1. Zn and W co-doped wurtzite AlN (25% and 8.33% of cation sites, respectively), stress-free, single Al32Zn12W4N48 special quasirandom structure, collective polarization reversal through the hexagonal-BN-like intermediate: PBEsol (remark: not checked against measurements; an electronic state is unsure; a structure has almost no gap, so the k-mesh may be too coarse) energy barrier to polarisation reversal, ΔEb 177.3 meV per formula unit, energy of the polarization-reversed state with respect to the starting state, for a fixed dopant arrangement 18.3 meV per formula unit
2. wurtzite-structure GaN with an overall cation-site Sc fraction of 33.3% and the dopants filling adjacent cation layers along c in turn, zero stress, Ga32Sc16N48 supercell, lowest-energy unconstrained polarization switching path found for 48 formula units: HSE06 on r²SCAN+rVV10 geometries (remark: not checked against measurements) energy barrier to polarisation reversal, ΔEb 70.5 meV per formula unit
3. wurtzite Al0.75Sc0.25N doped with 16.7% La on the cation sites, ε = -1% (biaxial), (0001) film, Al28Sc12La8N48 SQS supercell, collective wurtzite-to-wurtzite inversion via the layered-hexagonal geometry: HSE06 on r²SCAN+rVV10 geometries (remark: not checked against measurements) energy barrier to polarisation reversal, ΔEb 348.1 meV per formula unit
4. polar Pca2₁ Hf0.5Zr0.5O2 with cation-site fractions of 3.12% Ga and 3.12% Ta, stress-free, one Hf15Zr15GaTaO64 SQS, most favourable unconstrained ferroelectric reversal path identified in a cell of 32 f.u.: HSE06 on r²SCAN+rVV10 geometries (remark: not checked against measurements) energy barrier to polarisation reversal, ΔEb 38.8 meV per formula unit
5. wurtzite GaN with Mg on 4.17% of the cation sites and Ti on 4.17% of the cation sites, stress-free, one quasi-random Ga44Mg2Ti2N48 cell, uniform polarization reversal through the layered hexagonal structure: r²SCAN+rVV10 (remark: not checked against measurements) energy barrier to polarisation reversal, ΔEb 424.1 meV per formula unit, energy of the polarization-reversed state with respect to the starting state, for a fixed dopant arrangement 0.8 meV per formula unit, spontaneous polarisation along c, taken as half the switched charge 132.7 μC cm⁻²
6. wurtzite GaN doped with 2.08% B on the cation sites, stress-free, single Ga47BN48 special quasirandom structure, collective polarization reversal through the hexagonal-BN-like intermediate: HSE06 on r²SCAN+rVV10 geometries (remark: not checked against measurements) energy barrier to polarisation reversal, ΔEb 479.5 meV per formula unit
7. polar o-Hf0.5Zr0.5O2 with 3.12% of the cations replaced by Te, zero stress, single Zr16Hf15TeO64 SQS cell, homogeneous polarization switching with polar and spacer layers interchanged: LDA (remark: not checked against measurements; the band's highest image may be no saddle; another path to the same state is lower) energy barrier to polarisation reversal, ΔEb 144.8 meV per formula unit
8. wurtzite AlN with B on 25% of the cation sites, with the dopants filling adjacent basal planes in turn, stress-free, Al36B12N48 cell, lowest unconstrained path found for polarization reversal in 48 formula units: r²SCAN+rVV10 (remark: not checked against measurements) energy barrier to polarisation reversal, ΔEb 62.0 meV per formula unit